- wurtzite GaN co-doped with Ca (25% of cation sites) and Hf (25% of cation sites), zero external stress, single Ga24Ca12Hf12N48 SQS cell, lowest-lying free (unconstrained) switching path found, 48-f.u. cell: GGA-PBEsol (remark: not checked against measurements) polarization reversal barrier 41.0 meV per formula unit
- amorphous Al2O3 with 7.2 OH/nm², H2O adsorbed on a full inhibitor layer of (dimethylamino)trimethylsilane (bound by SiMe3(NMe2) + H* → SiC3H9* + C2H7N; 2.7 per nm²), surface cell area 1.11 nm²: transition-state theory on HSE06-D3(BJ)//r2SCAN+rVV10 (remark: r2SCAN+rVV10 missed its lab check on layers' densities and losses; one patch of a glass that a learned potential made; the slab has a lower form) Arrhenius desorption activation energy of the intact molecule at 250 °C 0.64 eV, log10 k_des (k_des in s⁻¹) for desorption of the intact molecule at 150 °C 9.0, log10 k_des (k_des in s⁻¹) for desorption of the intact molecule at 250 °C 10.4, log10 k_des (k_des in s⁻¹) for desorption of the intact molecule at 350 °C 11.4, log10 k_des (k_des in s⁻¹) for desorption of the intact molecule at 450 °C 12.1
- Si dangling bond (backed by three O) with added Cl near the interface of nitrided SiO2 on Si(001), 5.9 angstroms inside the SiO2 (amorphous) from interface 1: HSE (remark: one site in one model) net spin moment of the cell at charge 0 0.00 μ_B, length of the shortest bond formed by the Cl atom, with Si, charge state 0 2.003 Å, q_IAO(Cl), charge state 0 -0.28 e
- beryllium-doped TiO2 in the rutile phase (1 Be replacing Ti, 1 Be interstitial, 16-f.u. cell), minimum-energy configuration among those sampled, fully optimized, C2/m symmetry, axes as in undistorted rutile, ordered a ≤ b: PBEsol on r2SCAN+rVV10 geometries (remark: this method missed its lab check; the rutile cell is partly reconstructed; the rutile cell can't hold a distortion that may lower it) ε∞ along a 6.68, relative permittivity at optical frequencies for E ∥ b 6.95, optical-frequency dielectric constant for E ∥ c 7.87
- TiAl3 (I4/mmm), Mo impurity, chemical-potential range limited by precipitation of the pure elements or by vacancies forming spontaneously, without other compounds as competing phases: optB86b-vdW on r2SCAN geometries (remark: the same calculation in r2SCAN missed its lab check; this route is in doubt) equilibrium activation energy for diffusion by the Al vacancy mechanism, relative to its most stable site (Ti-rich limit) 2.94 eV, Al-rich equilibrium activation enthalpy of diffusion via V_Al, with its most stable site as the zero of energy 5.62 eV
- dissociation of adsorbed Ru(CH2C(CH)CH2)(CO)3 into adsorbed Ru(CO)3 and adsorbed CH2C(CH)CH2 on Ru(0001): RPBE//rev-vdW-DF2 (remark: this method puts whole depositions too far uphill; a ligand is bound by another atom than usual) reaction energy relative to isolated adsorbed species, without coadsorbate interactions -0.11 eV
- NiSi (Pnma), 0.2 at.% excess Ni: r2SCAN + dilute-defect thermodynamics (remark: this method missed its lab check on diffusion in compounds; a lower path may exist) effective activation energy for Ni vacancy-mediated diffusion along the a axis at 300 °C (formation + migration) 4.76 eV, Ea = E_f + Em for diffusion along [100] mediated by Ni antisite-vacancy pairs at 300 °C, effective value 2.10 eV, Ea = E_f + Em for diffusion along [100] mediated by Si antisite-vacancy pairs at 300 °C, effective value 8.50 eV
- gaseous ZnEt2(py), py: pyridine: PBE0-D3(BJ) μ 4.87 D, orbital energy of the HOMO -5.86 eV, calculated HOMO–LUMO gap 4.31 eV, ZPE 575.6 kJ mol⁻¹, molar entropy under standard conditions of pressure, 298 K 492 J/(mol K), harmonic vibrational frequency of the most intense IR band 3011 cm^-1
- vapor-phase exchange reaction of HfF4 with SiH3N(CH3)2 yielding Hf(N(CH3)2)F3 and SiH3F: ωB97X-D3(BJ) bond length r(Hf–F) (reactant 1, reacting bond) 1.90 Å, Hf–F Mayer bond order in the first reactant (reacting bond) 0.98, Hf partial charge in the first reactant (Hirshfeld scheme) 1.07 e, r(Si-N) for the reacting bond of reactant 2 1.72 Å, Mayer bond index for the Si-N bond that reacts in the second reactant 1.11, Hirshfeld charge of the silicon atom in the second reactant 0.34 e
- (Zn, W)-codoped AlN in the rocksalt structure (6.25% and 2.08% of cation sites, respectively), fully relaxed Al44Zn3WN48 supercell, one special quasi-random structure: r2SCAN+rVV10 cell volume divided by the number of cation sites 16.77 Å3
- ZnInGaO4 (R3m), substitutional Na on the Ga site: r²SCAN Bader charge of the Na atom in charge state 0 0.85 e, Bader charge of the Na atom in charge state -2 0.85 e
- otherwise H-covered Si(110), band of the Si-H stretch of SiH bonded to three Si (one mode per cell) at the reacting site after the step GeH3* → GeH* + H2(g) (at two bonded surface atoms (Si-GeH3 and Si-H)), 1.3 nm² cell: rev-vdW-DF2 (remark: the product may have lower forms) bond length averaged over the stretching bonds 1.500 Å
- L12 CuAu3: r2SCAN with spin–orbit coupling (remark: not checked against measurements) ballistic conductance per unit area across the (001) plane 0.660 ×10¹⁵ S/m², ballistic conductance per unit area across the (110) plane 0.695 ×10¹⁵ S/m², ballistic conductance per unit area across the (111) plane 0.678 ×10¹⁵ S/m², orientation-averaged ballistic conductance per unit area 0.679 ×10¹⁵ S/m²
- unimolecular decomposition WF2Cl⁻ → F + WFCl⁻ in vacuum: ωB97M-V//ωB97X-D3(BJ) (remark: not checked against measurements; a ground state's spin is unsure) dissociation energy at 0 K 5.17 eV
- monoclinic Ga2O3, substitutional Se on the O site, 1×10²⁰ cm⁻³ neutral defects on three-coordinate oxygen sites bonded to two octahedral gallium atoms: r2SCAN + T-matrix and Boltzmann transport (remark: this method missed its lab check; the longest shear waves are probably too slow) mean phonon relaxation rate due to defect scattering at 1 THz 0.20 ns⁻¹
- Hf(NMe2)4 adsorbed on hydroxylated monoclinic HfO2(-111), with 2.3 terminal OH and 2.3 bridging OH per nm², adsorbed as the whole molecule, 0.76 per square nanometre: r2SCAN+rVV10 (remark: not checked against measurements; at best metastable, as a reacted form is lower in r2SCAN+rVV10) adsorbate binding energy Eb (more negative = stronger binding) -3.12 eV
- the gas-phase reaction BHI2 → BI2 + H: a collision-limit estimate on PBE0-D3(BJ) (remark: not checked against measurements) log₁₀ of the upper-bound high-pressure-limit rate coefficient in s⁻¹ at 200 °C -28.1, log₁₀ of the upper-bound high-pressure-limit rate coefficient in s⁻¹ at 300 °C -20.3, log₁₀ of the upper-bound high-pressure-limit rate coefficient in s⁻¹ at 400 °C -14.7
- gas-phase dissociation SiCpF⁺ → SiF + Cp⁺: ωB97M-V//ωB97X-D3(BJ) (remark: not checked against measurements) dissociation energy at 0 K 3.37 eV
- In-Ga-O in the amorphous phase (In:Ga at. ratio 1:1), In atom (bonded to 5 O; 3.84 Å from the defect) at an O vacancy (charge 0; the missing O was bonded to 1 In and 3 Ga; nearest metals In at 1.5 Å, Ga at 1.6 Å, Ga at 2.7 Å, Ga at 2.7 Å and Ga at 3.1 Å): r²SCAN (remark: such values missed their lab check, which had only other elements; a learned potential made the glass; includes a lasting rearrangement of the glass) C_Q (e²qQ/h) of ¹¹⁵In -124 MHz, η (EFG) 0.89
- the reaction CH3N(CH)CH2* → CH3N(C)CH2* + H* on Ni-terminated δ-Ni2Si(100) (axes b < a < c): optB88-vdW//rev-vdW-DF2 (remark: not checked against measurements) reaction energy relative to isolated adsorbed species, without coadsorbate interactions 0.68 eV
- tetragonal P42/nmc ZrO2 with Sc and Nb substituting 3.12% and 3.12% of the cations, respectively, fully relaxed Zr30ScNbO64 supercell, one special quasi-random structure: HSE (remark: the same calculation in r2SCAN+rVV10 missed its lab check) mean static relative permittivity at constant strain 54.9, smallest principal value of εr^S (static) 18.7, middle eigenvalue of the static dielectric tensor at fixed strain 72.7, largest principal low-frequency dielectric constant, clamped (fixed strain) 73.4
- gas-phase reaction tmeda → CH3N(CH3)CHCH2 + HN(CH3)2, tmeda: tetramethylethylenediamine: RPBE//PBE0-D3(BJ) (remark: not checked against measurements) molar reaction enthalpy at 298 K -0.5 kJ mol⁻¹
- an isolated pair of neutral Ca and Ti atoms, lowest electronic state found, spin-unrestricted: scalar-relativistic PBE0 (remark: unlike r2SCAN's) 2M_S at R = 0.9 Å 2
- the Σ5 (11 7 0)/(13 1 0)[001] asymmetric tilt grain boundary in bcc Mo: r²SCAN (remark: not checked against measurements) ideal fracture energy referenced to plain, relaxed crystal surfaces 4.71 J/m², perfect-crystal cleavage energy for the planes of the boundary 6.80 J/m²